Calculated properties

At the r2SCAN ΔSCF on HSE06 geometries level, an O atom (bonded to 2 Al at 1.76 Å and 1 Ga at 2.27 Å; 2.1 Å from the defect's centre; 0.9 Å into the amorphous Al2O3 from the interface) at an O vacancy (charge +2; 1.0 Å into the amorphous Al2O3 from the interface) in a stack of a-Al2O3/(-201) β-Ga2O3 heterostructure (remark: atoms' shifts narrowly missed their lab check; one small model of the interface; the glass has partly ordered) shows an O 1s CLS vs. the same atom with the defect absent of 0.80 eV.
According to PBEsol on r2SCAN+rVV10 geometries, a shorted capacitor of polar (Pca21) Hf0.5Zr0.5O2 (001) between Ti-ended TiN(111) electrodes (8 cation planes thick, ordered alloy, rock-salt TiN strained to fit the film, abrupt single-domain model, polarization counted from cubic fluorite, with Y in place of all the outermost cations and 1/2 O removed for each outermost cation at its top interface, polarized away from the top interface) (remark: not checked against measurements; the film became distorted at an interface) has an electric field across the film thickness (negative when opposing the polarisation) of -7.5 MV/cm.
According to PBE0-D3(BJ), the gas-phase reaction SrCp2 + NH3 → SrCp(NH2) + CpH (remark: not checked against measurements) has a ΔS(298 K, 1 bar) for the reaction of 52 J/(mol K).
According to ωB97X-D3(BJ), the transition state of the gas-phase ligand exchange Ru(acac)3 + BH3 → RuH(acac)2 + BH2OC(CH3)(CHC(CH3)(O)) (doublet path, step 1 of 2; acac: acetylacetonate) has a Ru–O separation for the bond that undergoes scission in the reaction of 2.08 Å, a Mayer bond order of the reaction's scissile Ru–O bond of 0.63, a B–H separation for the bond that undergoes scission in the reaction of 1.24 Å, a Mayer bond order of the reaction's scissile B–H bond of 0.79, a r_Ru–H (bond formed during the reaction) of 2.11 Å and a bond order (Mayer) of the Ru–H bond formed on going from reactants to products of 0.23.
At the r²SCAN level, an O atom (bonded to 4 Zn; 3.82 Å from the defect) at interstitial H (charge +1; as a hydroxyl; nearest metals In at 2.5 Å, In at 2.7 Å, In at 2.8 Å, Zn at 2.9 Å and Zn at 3.1 Å) in amorphous In-Ga-Zn oxide (In:Ga:Zn = 2:1:3) (remark: such values missed their lab check; a learned potential made the glass) shows a nuclear quadrupole coupling constant C_Q of ¹⁷O of 2.43 MHz and an asymmetry parameter η of the electric field gradient tensor of 0.53.
At the ωB97M-V/SMD//B3LYP-D4 level, the second intermediate in the aqueous cleavage of the Si-O bond of Si(OH)2-O in the ring Si(OH)2O(SiH2O)3 (a cluster model of SiO2) by HF with HCl (3 further explicit waters, etchant at 1 mol/L, its parts already together, associative path; at this point: adduct) shows a WBI(Si–O_leaving) of 0.41, an IAO atomic charge at the Si centre of 1.94 e, a leaving-oxygen IAO charge of -0.87 e and a Wiberg bond order of the new Si–F bond of 0.54.
According to transition-state theory on RPBE//r2SCAN+rVV10, the reaction O-AlEt2* + O3 → O-AlEt(CH2CH2-OOOH)* (oxidant's insertion; following O-H* + AlEt3 → O-AlEt2* + C2H6; the grafted Al is bonded to one O and one OH of the surface) on α-cristobalite SiO2(101) with 4.9 single silanols per nm² (1.63 nm² cell) (remark: not checked against measurements; a higher saddle may lie on the way; a lower path may exist; a spin crossing wasn't calculated; one determinant describes ozone poorly) has a decadic logarithm of the rate per available site in 1/s, from the gas phase over the barrier, at 1 Torr and 400 °C of 4.0.
According to PBEsol on HSE06 geometries, an O vacancy (charge +2; 0.6 Å into the amorphous SiO2 from the interface; nearest its centre are Hf at 2.1 Å, O at 2.2 Å and O at 2.4 Å) in a stack of monoclinic-phase (001) HfO2 on top of a-SiO2 (remark: atoms' shifts narrowly missed their lab check; one small model of the interface) has a change in O 1s binding energy on introducing the defect (initial-state model, single atom, lower in value of 2 kinds of site 2.9 Å from the defect centre) of 0.63 eV, a defect-induced O 1s core-level binding energy shift (initial-state approximation, single atom at 2.9 Å from the defect centre, higher-valued of 2 groups there) of 1.05 eV, a defect-induced Si 2p BE shift in the initial-state approximation (one atom, 2.9 Å from the defect center) of 0.80 eV, a defect-induced O 1s BE shift in the initial-state approximation (one atom, 3.0 Å from the defect center) of 0.87 eV, a defect-induced O 1s BE shift in the initial-state approximation (one atom, 3.4 Å from the defect center) of 0.60 eV and a defect-induced Hf 4f BE shift in the initial-state approximation (one atom, 3.6 Å from the defect center) of 0.81 eV.
According to RPBE//rev-vdW-DF2, H2O2* dissociation to 2 OH* on Ir(111) with 1.9 ethylcyclopentadienyl (EtCp) per nm² (surface cell area 1.61 nm²) (remark: the reactant is unbound in this method, so this means little) has a transition-state energy relative to the adsorbed reactant of 0.06 eV.
According to CCSD(T)//ωB97X-D3(BJ), gaseous ZrCl3(NMe2) (name: trichloro(dimethylamido)zirconium) (remark: not checked against measurements) has a vertical ionization energy of 9.37 eV, a vertical electron affinity EA_v of 0.35 eV, an electron affinity E(optimized neutral) − E(optimized anion) of 0.98 eV and an anion VDE of 1.58 eV.
At the ωB97M-V/SMD//B3LYP-D4 level, the Ta2O5 model cluster TaO(OH)2-OTaO(OH)2 at the second intermediate of its tantalum–oxygen bond cleavage by H3PO4 in aqueous medium (2 further explicit waters, etchant at 1 mol/L, a path on which the metal first binds the new group; at this point: with the bond whole and a new group other than water on the metal) shows a WBI(Ta–O_leaving) of 0.72, an IAO atomic charge at the Ta centre of 2.00 e and a leaving-oxygen IAO charge of -0.79 e.
According to r2SCAN+rVV10, an N atom (bonded to 2 C and Si; N-C 1.46 to 1.47 Å, N-Si 1.72 Å) of intact adsorbed SiH2(NEt2)2 on Ru(0001) surface with a monolayer of hydrogen adsorbed at fcc hollow sites (0.63 nm⁻² coverage) (remark: at best metastable, as a reacted form is lower) has a height z (z = 0 at the top heavy atom of the adsorbate-free surface) of 3.5 Å.
At the HSE06 on r2SCAN geometries level, a Ga atom (bonded to 4 O; to 5 O without the defect; 2.10 Å from the defect) at an O vacancy (charge 0; the missing O was bonded to 3 Ga; nearest metals Ga at 2.1 Å, Ga at 2.1 Å, Ga at 2.3 Å, Ga at 3.0 Å and Ga at 3.2 Å) in Ga2O3 in the amorphous state (remark: such values missed their lab check; a learned potential made the glass) shows a nuclear quadrupole coupling constant C_Q of ⁷¹Ga of 17.0 MHz.
According to r²SCAN, an In atom (bonded to 4 O and 1 H; to 6 O without the defect; 2.04 Å from the defect) at an O vacancy holding one H (charge +1; as H on metal; the missing O was bonded to 4 In; nearest metals In at 2.1 Å, In at 2.3 Å, In at 2.3 Å, In at 2.5 Å and In at 3.1 Å) in amorphous mixed oxide of indium, gallium and zinc in the atomic proportions 3:1:1 (remark: not checked against measurements; a learned potential made the glass; without the cell's charged background, about 0.2 eV higher per unit of positive charge; with the core hole its sign may differ) has an initial-state indium 1s core-electron binding energy minus its mean value in the film without defects of 0.46 eV and an initial-state In 1s core-level shift (CLS) from the same atom's binding energy in the pristine structure of 0.32 eV.
According to optB88-vdW on rev-vdW-DF2 geometries, an ordered monolayer of the thiol C12H26S (R-SH → RS* + H*, R = dodecyl, H* on a surface anion) on uncoated RuO2(110) substrate (Γ = 3.4 molecules nm⁻², 2/cell) (remark: this kind of calculation missed its lab check; r2SCAN+rVV10's magnetism here may be an artefact; such changes were mostly too negative; noisy by about 0.05 eV; without spin, though the layer may be magnetic) has an overlayer-induced change in work function ΔW of -0.88 eV.
At the PBEsol ΔSCF on r2SCAN+rVV10 geometries level, an O atom (in CO; bonded to C) of the adsorbed product of the step CoCp(CO)2 → Co(C5H5)(CO)* + CO* on bare Cu(110) (coverage 0.93 per nm²) (remark: not checked against measurements; the product may have lower forms) shows a ΔEB(O 1s) + Φ(adsorbate-free surface), relative to gaseous (C5H5)Co(CO)2, O bonded to C of -1.62 eV.
According to LAK + Landauer transport, interstitial N at the (101) twin boundary in MnP-type NiSi (0.99 solute atoms per nm²) (remark: the same calculation in r2SCAN missed its lab check on pure metals' clean boundaries; a lower structure may exist; may not be converged) has a ΔRA relative to the clean boundary of 0.75 fΩ m² and a Sharvin-corrected specific resistance of 2.50 fΩ m².
According to r2SCAN+rVV10, the band of the torsion of SiH2 bonded to Si (mixed with the motion of the slab's own bonds; the lower in wavenumber of 2 such; one mode per cell) at the reacting site after the step Si2H6(g) → Si2H5* + H* (at the two atoms of one dimer (bare Si and bare Ge)) on bare Si(001)-2×1 (cell area 2.4 nm²) (remark: not checked against measurements; the product may have lower forms; less sure, as it couples to atoms that were held) has an infrared band strength per cell for out-of-plane polarisation of 0.0 km/mol.
At the r2SCAN molecular dynamics level, the recoil ejection of W from the surface of initially bare W(110), then modified (added H: 3.5 per nm²) (kick along the outward normal to the W atom, which has 10 W-W and 1 W-H bonds to the surface and lies 1.06 Å below the highest atom, 0.85 nm² cell at 0 K) (remark: not checked against measurements; the free atom's calculated spin isn't the real one's) shows an estimated outward kinetic energy Ek retained by the tungsten atom after ejection by a recoil of 11.21 eV of 0.45 eV and an estimated outward kinetic energy Ek retained by the tungsten atom after ejection by a recoil of 14.39 eV of 3.79 eV.
According to r2SCAN-D4/SMD//B3LYP-D4, Si-F hydrolysis of Si(SiH3)3-F by H2O (halogen-etched Si cluster model, aqueous) (in neat water with 4 additional explicit waters, associative route) (remark: this method missed its lab check; the change with temperature is unreliable) has a log10 of the Eyring rate constant per bond (s⁻¹) in pure water at 80 °C of 1.2 and a log10 of the Eyring rate constant per bond (s⁻¹) in pure water at 160 °C of 1.5.
According to PBEsol on HSE06 geometries, the point defect W_Hf in HfZrO4 [Pc] (polar orthorhombic phase, Hf and Zr in alternate (001) planes, charge +1, spin 1/2, about C1 symmetry, nucleus: Zr with 7 O at 2.02 to 2.27 Å, 3.42 Å from the atom with the most spin) (remark: hardly checked against measurements for such a metal; the isotropic part is numerically unsure by about 3 MHz; the isotropic part lacks core polarization) has an isotropic component of the ⁹¹Zr hyperfine tensor of -7.25 MHz.
At the HSE06 on r2SCAN geometries level, an O atom (bonded to 1 In and 2 Ga; 3.35 Å from the defect) at interstitial H (charge +1; as a hydroxyl; nearest metals In at 2.6 Å, In at 2.6 Å, In at 2.6 Å, Zn at 2.7 Å and Zn at 3.0 Å) in InGaZnO4 quenched into the amorphous state at 3 K ps⁻¹ (remark: such values missed their lab check; a learned potential made the glass) shows a nuclear quadrupole coupling constant C_Q of ¹⁷O of 5.62 MHz.
At the rev-vdW-DF2 level, SiH2CH3 adsorbed on Si-terminated MnP-type RhSi(011) (axes b < a < c) precovered with 4.4 CH2CHCH2 per nm² (surface cell area 1.58 nm²) shows an adsorbate net charge from Bader charge analysis of 0.29 e, a Δφ on adsorption of -0.07 eV and a highest unscaled harmonic adsorbate frequency ω_max of 3027 cm⁻¹.
According to r2SCAN ΔSCF on r2SCAN+rVV10 geometries, an F atom (bonded to B, and to Hf of the surface; one of 2 alike) of intact adsorbed BF3 on amorphous HfO2 with 6.7 F per nm² (coverage 0.84 per nm²) (remark: not checked against measurements; one small patch, and a learned potential made the glass; the surface is metastable, as it has a lower form) has a F 1s XPS chemical shift referenced to the F atom bonded to B in the free BF3 molecule of -2.88 eV, an initial-state component of the F 1s binding energy shift with respect to F bound to B in gaseous BF3 of -0.65 eV and a final-state relaxation contribution to the F 1s chemical shift from fluorine bonded to boron in the free BF3 molecule of -2.23 eV.
At the HSE06//r2SCAN+rVV10 level, the reaction HF(g) → HF(surface, split or whole) on reconstructed F/NH-containing amorphous Si3N4 with 6.9 nm⁻² of adsorbed HF (1.16 nm² surface cell) (remark: not checked against measurements; a rebuilt layer, which a real surface needn't reach; its edge-sharing tetrahedra may be unusually reactive; one patch of a glass that a learned potential made) shows a mean reaction energy between zero coverage and this coverage of -1.68 eV and a mean ΔE_rxn from 5.2 nm⁻² up to this coverage of -1.34 eV.
According to rev-vdW-DF2 with HSE06 band edges, interstitial Ag in Ge4SeS3 [P-1] (an ordered alloy, with the pure elements as reservoirs) (remark: a lower state may be missing; not checked against measurements) has a defect formation enthalpy with the Fermi energy at midgap of 1.33 eV and a preferred defect charge q with the electron chemical potential at mid-gap of 1 e.
According to transition-state theory on RPBE with r2SCAN+rVV10's prefactor, an isolated Bi atom adsorbed at the B-type ledge of Zn(0001) (triangular microfacet geometry) (remark: the same calculation in r2SCAN+rVV10 missed its lab check on barriers; the adatom is metastable, as it's lower once it enters or rearranges the surface; only a scale, as the barrier is under 3 kT) has an adatom jump rate per path on the terrace at 25 °C of 1.5e+11 s⁻¹, an adatom jump rate per path on the terrace at 100 °C of 2.3e+11 s⁻¹, an adatom jump rate per path on the terrace at 250 °C of 3.8e+11 s⁻¹ and an adatom jump rate per path on the terrace at 400 °C of 5e+11 s⁻¹.
According to CCSD(T)//ωB97X-D3(BJ), the gas-phase dissociative electron attachment e⁻ + AlMe2(StBu) → AlMe2 + StBu⁻ (remark: not checked against measurements) has a thermochemical onset at 0 K of 1.95 eV.
According to r2SCAN on HSE06 geometries, the point defect Ni_B in BN [F-43m] (charge -1, spin 1, about Cs symmetry, nucleus: N with 3 B at 1.49 to 1.51 Å and 1 Ni at 1.81 Å, 1.81 Å from the atom with the most spin) (remark: in a test radical the isotropic part was over 25% off the all-electron value) has an isotropic part of the nitrogen-14 hyperfine tensor of 5.62 MHz and a ¹⁴N anisotropic hyperfine constant b (A∥ = a + 2b) of 3.48 MHz.
At the ωB97M-V/SMD//B3LYP-D4 level, the third transition state in the aqueous cleavage of the Ti-N bond of TiF3-NHTi(OH)3 (a cluster model of the oxidised surface of a nitride of Ti) by HF with H3O⁺ (3 further explicit waters, etchant at 1 mol/L, its parts already together, a path on which the metal first binds the new group; at this point: Ti-N breaks and H transfer) shows a WBI(Ti–N_leaving) of 0.09, an IAO atomic charge at the Ti centre of 1.66 e and a leaving-nitrogen IAO charge of -0.82 e.
At the PBEsol on r2SCAN geometries level, solute Cr atoms in Ta4N5 [I4/m] (Δμi ≤ 0 and vacancy E_f ≥ 0 as the only bounds on the rich limits, no limits from other compounds) (remark: not checked against measurements; this route is in doubt) shows an activation energy for interstitial diffusion at equilibrium under Ta-rich conditions, referenced to the most stable site of 5.03 eV and an activation energy for interstitial diffusion at equilibrium under N-rich conditions, referenced to the most stable site of 7.11 eV.
At the r2SCAN+rVV10 level, tetragonal ZrO2 (P42/nmc) (in-plane lattice fixed to the polar phase's (011) plane at -2% biaxial strain, most stable orientation of this phase) (remark: this method missed its lab check) shows a total energy difference with respect to the Pca2_1 ferroelectric film of 10.3 meV per formula unit.